First-principles data

PdIn (C2/m, no. 12), neutral point defect Pd$_\text{In}$ (next to 5 In and 6 Pd), 30-atom cell / PBEsol / DOS near E$_{F}$ (about ±0.4 eV): 0.403 states/eV per atom
Cs2AgFeCl6 (Fm-3m), neutral Cl vacancy, 40-atom cell / r2SCAN (remark: not the ground state; doubtful: the run may have ended in a false, metastable or unconverged electronic or spin state) / highest spin moment of any atom: 3.992 μB